Calculated properties

## amorphous InGaZnO$_4$ with a surface OH density of 6.9 nm⁻², band of the antisymmetric N-C stretch of CH2 bonded to C and N (mixed with the rock of CH3 bonded to C; one mode per cell) at the reacting site before the step O-H* + O-SiH2(NEt2)* → (O)2SiH2* + HNEt2 (earlier: SiH2(NEt2)2 binds at O-H and loses NEt2 as HNEt2), 1.2 nm² supercell
rev-vdW-DF2 results
remark: such values missed their lab check in r2SCAN+rVV10; one small patch, and a learned potential made the glass
band position (harmonic approximation): 1152 cm-1

## amorphous In-Ga oxide (In:Ga = 2:1), Ga atom (bonded to 5 O at 1.83 to 2.23 Å), defect-free, quenched sample 8
LAK on r2SCAN geometries results
remark: such values missed their lab check; a learned potential made the glass
⁷¹Ga quadrupole coupling constant (C_Q): 21.6 MHz

## an extra Mo atom in amorphous SiOₓ with x = 1.75, charge +1, mean over cells
PBEsol on r2SCAN geometries results
remark: not checked against measurements; the glass is a bond-switching model
migration barrier over 10 Å from the lowest-energy site: 1.19 eV

## one fluorine atom introduced into the amorphous Ti$_{42}$C$_{17}$N$_{41}$ structure, single supercell, highest TS on the easiest percolation path, d(Ti) = 1.99, 2.03, 2.50 Å
DFT-r2SCAN results
remark: a learned potential made the glass
net Bader charge of the fluorine atom: -0.77 e
approximate partial volume of F: 13.7 Å^3
largest displacement of any host atom (here C): 0.68 Å

## wurtzite OZn (space group P6$_3$mc, no. 186), osmium incorporated on the zinc sublattice, overall spin moment 1 μB when the defect charge is +3, 0 μB when it is +2
DFT-HSE06 results
offset ΔQ of the potential energy curve minima for charge states +3 and +2: 2.35 amu^½ Å
peak atomic displacement for the +3/+2 charge-state pair: 0.14 Å

## clean MgO(100) surface, one impact of a neutral 25 eV Ar atom, incident along the normal, on a line that passes 0.62 Å from O at the top and 1.48 Å from Mg at the top, slab at 0 K
r2SCAN molecular dynamics results
remark: the total energy wasn't well conserved; one trajectory, not a mean
max. recoil energy (target Mg atoms): 3.41 eV
max. recoil energy (target O atoms): 6.14 eV

## gaseous Sn(OMe)2, name: dimethoxotin
binary-encounter-Bethe (BEB) theory on G0W0 levels//ωB97X-D3(BJ) results
remark: not checked against measurements
peak position of the electron-impact ionization cross section: 75 eV

## gas-phase adduct of Ta(CH$_3$)$_3$Cl$_2$ with CH$_3$OH preceding protonolysis to Ta(CH$_3$O)(CH$_3$)$_2$Cl$_2$ and CH$_4$, singlet state
ωB97X-D3(BJ) results
entropy with respect to the infinitely separated reactants (298 K, 1 bar): -158.6 J/(mol K)
net Hirshfeld charge on the first reactant moiety: -0.18 e